First-principles data

pristine (-111) facet of m-HfO2, C atom (bonded to 3 H and Al, and to Hf of the surface) of intact adsorbed AlMe3, coverage 0.76 per nm² / r2SCAN on r2SCAN+rVV10 geometries / Bader effective charge of carbon in the ground state -0.67 e / net Bader charge of the core-ionized carbon atom, core-hole charge included -1.37 e / ΔN_Bader of the adsorbate (core-hole state minus ground state, overestimates charge transfer) 0.18